Simulation summary

HSE06 on r²SCAN geometries run on InGaZnO4 in a low-density amorphous state at 5.24 g/cm³, Ga atom (bonded to 4 O; 3.89 Å from the defect) at interstitial H (charge -1; as a hydroxyl; nearest metals Ga at 2.4 Å, Zn at 2.5 Å, Zn at 2.5 Å, In at 2.6 Å and In at 3.1 Å) (remark: such values missed their lab check; a learned potential made the glass; metals trap two of the electrons, and in HSE06 such forms are almost never as stable as charge +1; includes a lasting rearrangement of the glass) finished: NQCC C_Q for Ga-71 = -11.5 MHz
rev-vdW-DF2 run on the reaction SiH3N(C(CH3)(NCH3))(CH3)* → Me-amd* + SiH3* on Si-terminated CoSi2(111), Me-amd: N,N'-dimethylacetamidinate finished: transition-state N–Si bond length for the bond being broken = 2.01 Å, magnitude of the TS imaginary frequency with the slab atoms held fixed = 254 cm^-1, Bader charge on the adsorbate in the transition state (net) = -0.31 e, ZPE correction to Ea,fwd = -0.04 eV
r²SCAN-D4//ωB97X-D3(BJ) run on the gas-phase dissociation CoCp(NH3) → CoCp + NH3 (remark: not checked against measurements) finished: ΔE_diss(0 K) = 1.48 eV
transition-state theory with Eckart tunneling on r²SCAN-D4//ωB97X-D3(BJ) run on gas-phase oxidative addition of SiH2Cl2 to Ir(CH2CHCH2)(CO)2 to form IrH(CH2CHCH2)(SiHCl2)(CO)2 (remark: the same calculation in ωB97M-V missed its lab check on rates; overstated, as the saddle lies below the reactants; may be far slower at low pressure) finished: log10 of the bimolecular rate constant in cm³/(molecule·s) at 100 °C (high-pressure limit) = -14.7, log10 of the bimolecular rate constant in cm³/(molecule·s) at 200 °C (high-pressure limit) = -14.8, log10 of the bimolecular rate constant in cm³/(molecule·s) at 300 °C (high-pressure limit) = -14.9, log10 of the bimolecular rate constant in cm³/(molecule·s) at 400 °C (high-pressure limit) = -14.9
r²SCAN+rVV10 run on amorphous Hf2Si2O5N2, reaction Hf-N + HF → Hf-F + H-N of one molecule with one Hf-N bond, at one 2.22 Å bond picked as typical, with the attacked Hf bonded to 3 O and 4 N, and the leaving N to 4 Hf at angles of 94°, 112° and 113° to the bond, in the product (remark: a learned potential made the glass; other bonds change too; the molecule splits at another bond first; the attacked bond doesn't fully break) finished: Hf(attacked)–N(leaving) distance = 2.30 Å, distance from the molecule-derived F to the attacked Hf site = 2.26 Å, distance between the F of the molecule and the transferred H = 3.05 Å, d(N_leaving–H_transferred) = 1.05 Å
HISS run on regular Si-O bond near the interface of SiO2 on Si(001), 0.7 Å into the amorphous SiO2 from interface 1, total charge 0, reaction: among the atoms of Si-O + H2O, a step that breaks O-H and forms Si-O and O-H (remark: one path at one site in one model; the reactants have a lower arrangement; not checked against measurements) finished: formation energy of the initial state from the neutral site and gas-phase H2O = 0.36 eV
RPBE ΔSCF on r²SCAN+rVV10 geometries run on bare Ru(0001), surface Ru atom (bonded to H and 9 Ru, and to C of the adsorbate; level with the adsorbate-free surface's top heavy atom; one of 3 alike) beside reacted GaEt3 (split into C2H5Ga (on Ru) and 2 × C2H5 (on Ru)), coverage 0.99 per nm² (remark: its lab check passed, but had no case like this; other products may be lower) finished: ruthenium 3d5/2 electron binding energy below the Fermi level after calibration against a single experimental peak = 279.77 eV, Ru 3d5/2 CLS relative to the substrate component = -0.22 eV
LAK on r²SCAN geometries run on amorphous indium gallium zinc oxide with an atomic ratio of In:Ga:Zn = 3:2:1, In atom (neighbours O at 2.08, 2.10, 2.17, 2.17 and 2.18 Å; nearest metal In at 3.10 Å; 4.93 Å from the defect) at an O vacancy (charge +1; the missing O was bonded to 3 In and 1 Ga; nearest metals Ga at 1.8 Å, In at 2.3 Å, In at 2.6 Å, In at 2.7 Å and In at 3.7 Å) (remark: not checked against measurements; a learned potential made the glass; the isotropic part lacks core polarization; this form is never the stable one in HSE06) finished: ¹¹⁵In isotropic hyperfine coupling constant = 78.4 MHz, weakest principal hyperfine coupling to the indium-115 nucleus = 77.0 MHz, second-strongest principal hyperfine coupling to the indium-115 nucleus = 77.1 MHz, ¹¹⁵In A-tensor principal value (largest by absolute value) = 81.1 MHz
harmonic transition-state theory on optB88-vdW//rev-vdW-DF2 run on the reaction Ti(N(CH3)2)* → Ti* + N(CH3)2* on Si-terminated C49-TiSi2(021) (axes a < c < b) (remark: the same calculation in rev-vdW-DF2 missed its lab check on barriers) finished: log10 k_fwd (s⁻¹) at 200 °C = -3.5, log10 k_fwd (s⁻¹) at 300 °C = -0.9, log10 k_fwd (s⁻¹) at 400 °C = 0.9, 300 °C reverse rate constant per site at unit coverages, log10(k/s⁻¹) = 4.0
HSE06 on r²SCAN+rVV10 geometries run on layered hexagonal GaN alloyed with Gd (8.33% of the cation sublattice), flat layers imposed, in-plane lattice fixed to that of wurtzite (0001) at -3% biaxial strain, one Ga44Gd4N48 special quasirandom structure (remark: this method missed its lab check; 4f levels left out) finished: calculated Eg (counting any defect levels) = 2.4 eV
r²SCAN+rVV10 run on amorphous SiO2 with 4.1×10¹⁴ OH/cm², inhibitor layer of 1,2,4-triazole (bound by triazole + OH* → C2H2N3* + H2O), 0.7 molecules per nm² in a 1.45 nm² surface cell (remark: one patch of a glass that a learned potential made; the slab has a lower form; this layer may not form) finished: average N-Si bond length to the surface = 1.77 Å, average Bader charge on each molecule's largest adsorbed fragment = -0.76 e, change in cell dipole moment relative to the uninhibited surface, positive with the positive end outward = -0.10 e Å
rev-vdW-DF2 run on reaction Ta(N(CH3)2)2* + H* → Ta(N(CH3)2)* + HN(CH3)2* on Si-terminated TaSi2(10-12) (remark: this method puts whole depositions too far uphill) finished: ΔEr (each adsorbed species calculated separately) = 0.39 eV